When Nb2AsP (space group Imm2) (-0.75% uniaxial strain along [001]) is calculated with PBE, the energy relative to the unstrained cell is 0.458 meV/atom and the uniaxial stress, positive in tension is -1.329 GPa.

When AlBNAs (space group R3m) (-2.25% biaxial strain in the (10-10) plane, other dimensions held) is calculated with PBEsol, the energy relative to the unstrained cell is 16.53 meV/atom and the mean in-plane stress, positive in tension is -9.848 GPa.

When Co7Cu3 (space group Amm2) (-2% uniaxial strain along [010]) is calculated with MEAM (force field), the energy relative to the unstrained cell is 3.279 meV/atom and the uniaxial stress, positive in tension is -4.681 GPa.

When trigonal InAlN2 (space group P3m1, No. 156) (biaxially strained by -0.5% in the (0001) plane) is calculated with SevenNet-0 (machine-learned potential), the energy relative to the unstrained cell is 0.688 meV/atom and the mean in-plane stress, positive in tension is -1.669 GPa.

When orthorhombic LuAgSe2 (space group P2_12_12_1, No. 19) (-1.2% uniaxial strain parallel to [100]) is calculated with PET-OMat-S (machine-learned potential), the energy relative to the unstrained cell is 0.579 meV/atom and the uniaxial stress, positive in tension is -0.639 GPa.

When monoclinic In2Al2As2SbP (space group Pm, No. 6) (biaxially strained by +2% in the (100) plane) is calculated with PET-OMAD-S+D3(BJ) (machine-learned potential), the energy relative to the unstrained cell is 4.810 meV/atom and the mean in-plane stress, positive in tension is 1.486 GPa.

We ran PET-OMat-S (machine-learned potential) on rhombohedral Fe3GaBi (space group R-3m, No. 166) (biaxially strained by +1.6% in the (0001) plane) and found that its energy relative to the unstrained cell is 4.368 meV/atom and its mean in-plane stress, positive in tension is 2.649 GPa.

When rhombohedral TiTaC2 (space group R-3m, No. 166) (biaxially strained by +1.5% in the (0001) plane) is calculated with PET-OMat-S (machine-learned potential), the energy relative to the unstrained cell is 8.307 meV/atom and the mean in-plane stress, positive in tension is 8.175 GPa.

When monoclinic HfO2 (biaxially strained by -1% in the (001) plane) is calculated with PBE, the energy relative to the unstrained cell is 3.106 meV/atom and the mean in-plane stress, positive in tension is -4.057 GPa.

We ran PET-OMat-S (machine-learned potential) on Cd2Mn3O8 (space group C2/m) (-3% biaxial strain in the (010) plane) and found that its energy relative to the unstrained cell is 17.09 meV/atom and its mean in-plane stress, positive in tension is -7.825 GPa.

When tetragonal ZrO2 (-0.75% uniaxial strain parallel to [110]) is calculated with rigid-ion Morse (force field) (remark: doubtful), the energy relative to the unstrained cell is 1.250 meV/atom and the uniaxial stress, positive in tension is -4.857 GPa.

We ran MACE-MPA-0 (machine-learned potential) on orthorhombic Mo5B6 (space group Cmmm, No. 65) (biaxially strained by +3% in the (001) plane) and found that its energy relative to the unstrained cell is 33.30 meV/atom and its mean in-plane stress, positive in tension is 17.11 GPa.

When monoclinic LiAg3Cl4 (space group C2/m, No. 12) (biaxially strained by +1.5% in the (001) plane) is calculated with PBE, the energy relative to the unstrained cell is 0.719 meV/atom and the mean in-plane stress, positive in tension is 0.549 GPa.

When a two-dimensional (2D) nanosheet of CrSbS3 (ε_biax = +1.2% in plane) is calculated with CHGNet 0.3.0 (machine-learned potential), the energy relative to the unstrained cell is 1.026 meV/atom and the mean in-plane stress, positive in tension is 0.497 N/m.

When trigonal Cd4Hg2SeTe5 (space group P3m1, No. 156) (biaxially strained by -1.2% in the (0001) plane) is calculated with PBEsol, the energy relative to the unstrained cell is 2.488 meV/atom and the mean in-plane stress, positive in tension is -0.923 GPa.

When CdZnS2 (space group P3m1) (-1% uniaxial strain along [0001]) is calculated with PET-OMAD-S (machine-learned potential), the energy relative to the unstrained cell is 0.657 meV/atom and the uniaxial stress, positive in tension is -0.953 GPa.

We ran r2SCAN+D3(BJ) on monoclinic Zr2TiSSe5 (space group Cm, No. 8) (+2% uniaxial strain parallel to [010]) and found that its energy relative to the unstrained cell is 3.221 meV/atom and its uniaxial stress, positive in tension is 2.209 GPa.

When monoclinic MnFe5 (space group P2/m, No. 10) (biaxially strained by -1% in the (010) plane) is calculated with MEAM (force field), the energy relative to the unstrained cell is 2.552 meV/atom and the mean in-plane stress, positive in tension is -3.522 GPa.

We ran MACE-MPA-0 (machine-learned potential) on orthorhombic Mn2FeCo (space group Pmm2, No. 25) (uniaxial strain ∥ [001]: +2%, transverse dimensions constant) and found that its energy relative to the unstrained cell is 4.311 meV/atom and its uniaxial stress, positive in tension is 6.307 GPa.

When orthorhombic MnFeCoNi (space group Pmm2, No. 25) (uniaxial strain ∥ [100]: +1.6%, transverse dimensions constant) is calculated with MEAM (force field), the energy relative to the unstrained cell is 2.440 meV/atom and the uniaxial stress, positive in tension is 4.146 GPa.

When rhombohedral Bi2Te3 (space group R-3m, No. 166) (biaxially strained by +0.5% in the (0001) plane) is calculated with PBE+D3, the energy relative to the unstrained cell is 0.358 meV/atom and the mean in-plane stress, positive in tension is 0.327 GPa.

We ran LAK on cubic CdO (space group F-43m, No. 216) (biaxially strained by -0.75% in the (001) plane) and found that its energy relative to the unstrained cell is 0.423 meV/atom and its mean in-plane stress, positive in tension is -0.484 GPa.

When In3Ga2As5 (space group Cm) (-2% biaxial strain in the (100) plane) is calculated with MACE-MPA-0+D3(BJ) (machine-learned potential), the energy relative to the unstrained cell is 6.492 meV/atom and the mean in-plane stress, positive in tension is -2.009 GPa.

We ran PBEsol on rhombohedral HgIn (space group R-3m, No. 166) (biaxially strained by -1.2% in the (0001) plane) (remark: doubtful) and found that its energy relative to the unstrained cell is 1.290 meV/atom.

We ran PBE+D4 on Ba4P2FCl (space group C2/m) (-0.5% biaxial strain in the (010) plane) and found that its energy relative to the unstrained cell is 0.257 meV/atom and its mean in-plane stress, positive in tension is -0.275 GPa.

We ran PET-MAD-S 1.6 (machine-learned potential) on Ga3AlSb4 (space group Amm2) (+2% uniaxial strain along [010]) and found that its energy relative to the unstrained cell is 2.739 meV/atom and its uniaxial stress, positive in tension is 1.512 GPa.

We ran PBEsol on trigonal AuCu5I6 (space group P3m1, No. 156) ((11-20) plane strained biaxially by +2%, remaining dimensions unchanged) (remark: doubtful) and found that its energy relative to the unstrained cell is 6.899 meV/atom.

When Pt3S2Se4 (space group C2/m) (-1.6% biaxial strain in the (001) plane) is calculated with PET-MAD-S 1.6+D3(BJ) (machine-learned potential), the energy relative to the unstrained cell is 4.897 meV/atom and the mean in-plane stress, positive in tension is -2.337 GPa.

When zinc-blende CdSe (space group F-43m) (+1% uniaxial strain along [110], other dimensions held) is calculated with LDA, the energy relative to the unstrained cell is 0.627 meV/atom and the uniaxial stress, positive in tension is 0.870 GPa.

We ran PET-MAD-S 1.6 (machine-learned potential) on hexagonal Ba2Ag2PBi (space group P-6m2, No. 187) (biaxially strained by -1.5% in the (11-20) plane) and found that its energy relative to the unstrained cell is 3.555 meV/atom and its mean in-plane stress, positive in tension is -1.275 GPa.

We ran r2SCAN on monoclinic InGaAl2AsSb3 (space group Pm, No. 6) (+1% uniaxial strain parallel to [010]) and found that its energy relative to the unstrained cell is 0.747 meV/atom and its uniaxial stress, positive in tension is 0.833 GPa.

When rhombohedral W3Mo4 (space group R3m, No. 160) (uniaxial strain ∥ [0001]: +1.5%, transverse dimensions constant) is calculated with PET-OMAD-S (machine-learned potential), the energy relative to the unstrained cell is 4.363 meV/atom and the uniaxial stress, positive in tension is 5.776 GPa.